Computed values

(110) face of bare tantalum, ordered monolayer of the thiol C4H10S (R-SH → RS* + ½ H2, R = butyl), 3.72 × 10¹⁴ molecules/cm², 2 per cell / optB88-vdW on rev-vdW-DF2 geometries (remark: this kind of calculation missed its lab check; such changes were mostly too negative; noisy by about 0.05 eV) / work function change upon coating: -2.13 eV
the reaction HCO* → CO* + H* on Si-terminated NbSi2(10-12) / harmonic transition-state theory on rev-vdW-DF2 (remark: this method missed its lab check on barriers; the surface itself rearranges) / 200 °C forward rate constant, log10(k/s⁻¹): 3.4 / 300 °C forward rate constant, log10(k/s⁻¹): 5.2 / 400 °C forward rate constant, log10(k/s⁻¹): 6.4 / log10 k_b (s⁻¹ per site, unit coverages) at 300 °C: 1.0
otherwise H-covered Si(001)-2×1, reaction SiH3* + H* → SiH2* + H2(g) (elimination from an adsorbed fragment; the group's H leaves with the other site's H) at the two atoms of one dimer (Si-SiH3 and Si-H), 2.36 nm² cell / RPBE//r²SCAN+rVV10 (remark: not checked against measurements) / energy change of reaction to the separated products at the most favorable site identified: 1.20 eV
Ge(100)-(2×1) with one Cl on each dimer atom and adsorbed HF, undissociated, 0.78 molecules/nm² / ωB97M-V//r²SCAN+rVV10 (remark: not checked against measurements) / adsorption energy E_ads (negative = exothermic): -0.44 eV
α-quartz SiO₂(0001) surface with a geminal silanol density of 9.7 nm⁻², ordered monolayer of the aminosilane C12H29NSi (O-H* + R-SiMe2(NMe2) → O-SiMe2R* + HNMe2, R = octyl), 1.95 × 10¹⁴ molecules/cm², 2 per cell / rev-vdW-DF2 / tail gauche bond count: 0 per cell / number of adsorbate–surface bonds averaged over the molecules: 1 per molecule / average length of the bonds between the molecule's silicon and surface oxygen: 1.70 Å
(CH₃)₃CN bound to the silicon-terminated (10-11) face of hexagonal-phase MoSi₂ / rev-vdW-DF2 / Bader net charge Q_ads: -1.38 e / work-function difference between the surface with and without the adsorbate, one adsorbate per 1.07 nm²: -0.62 eV / highest harmonic vibrational frequency of the adsorbate: 3016 1/cm
a free-standing (100) film of 8 cation layers cut from β (C2/m) Ga2O3, indexed on a 12.2 × 3.0 × 5.8 Å cell, bare / r²SCAN+rVV10 (remark: not checked against measurements) / average metal–oxygen bond distance for surface O bonded to 3 cations: 1.95 Å / average Bader charge of 3-fold coordinated surface O: -1.27 e
Rh (space group Fm-3m), interstitial S, most stable site, S next to 6 Rh, S taken from H2S with release of H2 / PBEsol on rescaled r²SCAN geometries (remark: not checked against measurements) / heat of solution without zero-point correction: 2.16 eV / zero-point-corrected dissolution energy (zero-point term from r²SCAN): 2.11 eV
S vacancy in freestanding monolayer 2H-WS₂ / rev-vdW-DF2 (remark: such values missed their lab check) / acceptor ionization energy (0/-): 1.76 eV / (0/-) charge transition level below the CBM: 0.10 eV / vacuum-referenced (0/-1) charge transition level: -4.17 eV
In-Ga-Zn oxide (amorphous, 3:1:2 metal atomic ratio), In atom (bonded to 5 O; 3.99 Å from the defect) at interstitial H (charge -1; as a hydroxyl; nearest metals In at 2.7 Å, In at 2.8 Å, In at 2.8 Å, Ga at 2.9 Å and Zn at 3.3 Å) / r²SCAN (remark: such values missed their lab check, which had only other elements; a learned potential made the glass; it may ionize in a larger cell; metals trap two of the electrons, and in HSE06 such forms are almost never as stable as charge +1) / indium-115 quadrupolar coupling C_Q: 289 MHz / quadrupole asymmetry parameter η: 0.36
corundum (alumina), Ru_Al, overall spin moment 1 μB when the defect charge is -2, 2 μB when it is -3, metastable arrangement when it is -2 / HSE (remark: one charge is never the lowest (negative U); such energies were too low in their lab check) / E_opt (vertical), electron photoionization to the conduction band from charge -3: 2.68 eV / vertical luminescence energy for valence-band hole capture, initial defect charge -3: 5.43 eV
cubic calcium fluoride, interstitial Cu (Cuᵢ) diffusion, path: the lowest for long-range travel, charge +1 / HSE (remark: not checked against measurements) / lowest eigenvalue of the saddle-point elastic dipole tensor relative to the orientation-averaged ground state (positive for lattice expansion): 1.1 eV / ΔP_2 (ΔP_1 ≤ ΔP_2 ≤ ΔP_3), principal values of the saddle-point elastic dipole minus the orientation-averaged ground-state dipole, positive = expansive: 8.5 eV / largest eigenvalue of ΔP_ij = P_ij(saddle) − ⟨P_ij(ground state)⟩ averaged over orientations (positive for lattice expansion): 14.1 eV
face-centered cubic Ir(100) with one adsorbed H atom in each surface cell, periodic surface cell of 118 Å² / PBEsol + spin-orbit coupling + Boltzmann transport (remark: the same calculation in r2SCAN missed its lab check) / surface diffuseness 1 − p (0 = fully specular): 0.325 / resistivity increase due to surface scattering times film thickness, per surface, for thick films: 2.50 μΩ cm nm / cross section for diffuse scattering per defect: 6.7 Å² / defect contribution to resistivity times film thickness, relative to the clean surface and normalized to 1 defect/nm²: 0.51 μΩ cm nm
product complex for the gas-phase ligand-exchange reaction Ga(CH₃)₃ + SiH₂I₂ → Ga(CH₃)₂I + SiH₂ICH₃, calculated as a singlet / ωB97X-D3(BJ) / S_rel (298 K, 1 bar, separated reactants as zero): -163.0 J/(mol K) / d(Ga–I) of the additional bond between the reactants: 2.89 Å / Mayer bond order (MBO) of the additional Ga–I bond linking the reactants: 0.30 / net charge of the first reactant fragment from Hirshfeld population analysis: 0.00 e
isolated system of one neutral chlorine atom and one neutral tellurium atom, lowest state identified, atoms colliding head-on, vs. initial relative kinetic energy / scalar-relativistic LDA (remark: not checked against measurements) / r_min at 1000 eV: 0.588 Å / r_min at 3000 eV: 0.3956 Å
Mo(CH3NCH2)(N(CH3)2)3 adsorbed on Mo(110) precovered with 24.0 B per nm², surface cell area 1.75 nm² / rev-vdW-DF2 (remark: the search may have missed a lower arrangement of the layer) / minimum bond length from adsorbed-species molybdenum to surface boron: 2.32 Å / minimum bond length from adsorbed-species carbon to surface boron: 1.59 Å / minimum bond length from adsorbed-species nitrogen to surface boron: 1.51 Å / longest Mo–N bond in the adsorbed species: 2.37 Å / longest C–N bond in the adsorbed species: 1.48 Å